Computed values

Q: What does r2SCAN give for Zr4CuZn (space group P4/mcc, No. 124)?
A: The shear modulus is 17 GPa and the Young's modulus is 50 GPa.

Q: What does r2SCAN give for NbCu (space group Cmcm, No. 63)?
A: The density is 8.77 g/cm³, the energy above competing phases is 77 meV/atom, the cohesive energy is 5.09 eV/atom and the states at Fermi level is 0.62 per eV per atom.

Q: What does r2SCAN give for Ca3RhGa3 (space group C2/m)?
A: The formation energy is -0.6 eV per atom.

Task: estimate the r²SCAN+rVV10 result for DyBi2O4Br (space group P4/mmm, No. 123).
Answer: density 8.79 g/cm³ and energy above competing phases -82 meV/atom

Task: estimate the r²SCAN+U+rVV10 result for Rb2Mn3Br8 (space group R-3m, No. 166).
Answer: shear modulus 9 GPa and Young's modulus 23 GPa

Q: What does r2SCAN give for Ga2TeSe2 (space group I4_1md, No. 109)?
A: The theoretical band gap is 2.1 eV.

Task: estimate the HSE06 result for AlO(OH) (space group Pmn21).
Answer: theoretical band gap 7.9 eV

Q: What does r²SCAN, intrinsic part, bands filled at 300 K give for WRu4Ga3 (space group R-3m)?
A: The spin Hall conductivity in r2SCAN is -38 ħ/e S/cm and the spin Hall conductivity in r2SCAN with the spin along its own flow is 36 ħ/e S/cm.

Task: estimate the r2SCAN result for Fe2Co3Ge(0001) surface (space group P-3m1, No. 164).
Answer: surface energy 2.2 J/m²

Task: estimate the r2SCAN result for Fe5Ga2Si (space group P4/mmm).
Answer: largest atomic moment 2.84 μB, magnetisation 1.40 T, size of the spin polarisation at Fermi level 50 % and lead of parallel spins over the best other order 20 meV per magnetic atom

Task: estimate the Boltzmann equation in r²SCAN+rVV10 result for ZrTe4 (space group P2_1/m, No. 11) (temperature: 300).
Answer: mean lattice thermal conductivity in r2SCAN with dispersion forces at 300 K 2.11 W/(m K), lattice thermal conductivity in its worst direction at 300 K by the Boltzmann equation in r2SCAN 0.54 W/(m K), ratio of the best direction's lattice thermal conductivity to the worst's at 300 K by the Boltzmann equation in r2SCAN 7.77, mean width of the phonons, as a share of their frequency, at 300 K by the Boltzmann equation in r2SCAN 1.97 % and share of the lattice thermal conductivity that is tunnelling between modes at 300 K by the Boltzmann equation in r2SCAN 4.30 %

Q: What does Boltzmann equation in r²SCAN give for Sr4Ti5Si4O22 (space group C2/m, No. 12)?
A: The share of the lattice thermal conductivity that is tunnelling between modes at 300 K by the Boltzmann equation in r2SCAN is 20.10 %, the ratio of the best direction's lattice thermal conductivity to the worst's at 300 K by the Boltzmann equation in r2SCAN is 1.80, the lattice thermal conductivity in its worst direction at 300 K by the Boltzmann equation in r2SCAN is 3.08 W/(m K), the mean width of the phonons, as a share of their frequency, at 300 K by the Boltzmann equation in r2SCAN is 2.50 % and the mean lattice thermal conductivity in r2SCAN at 300 K is 4 W/(m K).

Task: estimate the r2SCAN result for Nb8Tc (space group I4/mmm, No. 139).
Answer: formation energy -0.1 eV per atom

Q: What does r2SCAN give for Heusler Cu2TiIn(111) surface (space group Fm-3m, No. 225)?
A: The work function is 4.6 eV.

Q: What does r²SCAN+U give for NiTiTeO6 (space group P42nm) (temperature: 300)?
A: The share of the heat-carrying phonons' scattering that is by four-phonon collisions at 300 K by the Boltzmann equation in r2SCAN+U is 2.8 % and the free path beyond which half of the heat is carried at 300 K by the Boltzmann equation in r2SCAN+U is 83.3 nm.

Q: What does r2SCAN give for Fe2CuGe2(001) surface (space group Pmma, No. 51)?
A: The surface energy is 1.6 J/m².

Q: What does r²SCAN+rVV10 give for Hf2NbTc3 (space group P4/mmm, No. 123)?
A: The ratio of the second-greatest to the greatest of the three principal plasma energies is 1, the share of sunlight that a flat surface absorbs is 40 %, the transmittance of daylight through a film 10 nm thick is 21 %, the plasmonic quality −ε1/ε2 at 633 nm is 0.00, the reflectance at 633 nm is 45 % and the contrast of the reflectance between polarisations at 633 nm is 0 points.

Task: estimate the evGW0 from r²SCAN result for Ba2CdAs2 (space group Cmc2_1, No. 36).
Answer: least direct gap by evGW0 1.18 eV

Q: What does Boltzmann equation in PET-MAD, on a structure that the potential relaxed and DFT didn't give for zinc blende magnesium monosulfide (temperature: 300)?
A: The share of the lattice thermal conductivity that is tunnelling between modes at 300 K by the Boltzmann equation in a learned potential is 1.00 %, the share of the heat-carrying phonons' scattering that is by four-phonon collisions at 300 K by the Boltzmann equation in a learned potential is 12.0 %, the free path beyond which half of the heat is carried at 300 K by the Boltzmann equation in a learned potential is 69.9 nm, the lattice thermal conductivity along a at 300 K by the Boltzmann equation in a learned potential is 47.39 W/(m K), the lattice thermal conductivity along b at 300 K by the Boltzmann equation in a learned potential is 47.39 W/(m K) and the lattice thermal conductivity along c at 300 K by the Boltzmann equation in a learned potential is 47.39 W/(m K).

Q: What does r2SCAN give for chalcopyrite silver aluminum ditelluride?
A: The lattice thermal conductivity along a at 300 K by the Boltzmann equation in r2SCAN is 1.66 W/(m K), the lattice thermal conductivity along b at 300 K by the Boltzmann equation in r2SCAN is 1.66 W/(m K), the lattice thermal conductivity along c at 300 K by the Boltzmann equation in r2SCAN is 1.58 W/(m K), the free path beyond which half of the heat is carried at 300 K by the Boltzmann equation in r2SCAN is 69.3 nm, the mean lattice thermal conductivity with one isotope of each element at 300 K by the Boltzmann equation in r2SCAN is 1.64 W/(m K) and the share of the heat-carrying phonons' scattering that is by four-phonon collisions at 300 K by the Boltzmann equation in r2SCAN is 23.6 %.

Q: What does r²SCAN+D4 give for LaSb3O9 (space group Cmcm)?
A: The net magnetic moment is 0.0 μB per atom.

Task: estimate the r2SCAN result for zinc monoxide (space group F-43m, No. 216).
Answer: lattice thermal conductivity in its best direction at 300 K by the Boltzmann equation in r2SCAN 53.11 W/(m K)

Q: What does HSE06 give for Cs2Li2SiO4 (space group P-1)?
A: The theoretical band gap is 5.5 eV.

Q: What does r2SCAN give for MnFe4Ga(10-10) surface (space group P3m1, No. 156)?
A: The surface energy is 2.0 J/m².

Q: What does r²SCAN+D4 give for CdI2-type zirconium(IV) selenide?
A: The net magnetic moment is 0.0 μB per atom.

Task: estimate the Boltzmann equation in r²SCAN result for Cu3SbTe4 (space group I-42m, No. 121) (remark: without scattering by electrons; metallic, and in good metals electrons carry most of the heat; the lattice part leaves out scattering by electrons, so may be too high).
Answer: ratio of the best direction's lattice thermal conductivity to the worst's at 300 K by the Boltzmann equation in r2SCAN 1.24, lattice thermal conductivity in its worst direction at 300 K by the Boltzmann equation in r2SCAN 5.10 W/(m K), mean lattice thermal conductivity at 300 K by the Boltzmann equation in r2SCAN 5.91 W/(m K) and mean lattice thermal conductivity in r2SCAN at 300 K in grains of 20 nm 1.75 W/(m K)
Experimentally, Cu3SbTe4 (phase not stated) has a thermal conductivity of 5 W/(m K) (300 K).

Q: What does r2SCAN give for Ca4In2N (space group I41/amd)?
A: The product of λ and the phonons' mean square energy in r2SCAN is 68 meV² and the logarithmic mean energy of the phonons that couple in r2SCAN is 12.5 meV.

Q: What does r2SCAN give for TiMoB2 (space group Amm2, No. 38)?
A: The product of λ and the phonons' mean square energy in r2SCAN, with any correction for spin-orbit coupling is 332 meV² and the logarithmic mean energy of the phonons that couple is 37.7 meV.

Q: What does r2SCAN give for KBaBi2O6 (space group I-42m, No. 121)?
A: The formation energy is -1.7 eV per atom.

Q: What does r2SCAN give for ZrTa2C (space group Cmmm, No. 65) (species: O2)?
A: The energy given off on taking up O2 is 11.77 eV per molecule and the mass that the first step takes up as O2 is 1.1 %.

Q: What does HSE06 give for In2GeSe (space group I-42d, No. 122)?
A: The theoretical least direct gap is 0.49 eV.

Task: estimate the r2SCAN result for the (310) surface of CsPaO3 (space group Pm-3m).
Answer: surface energy 0.8 J/m²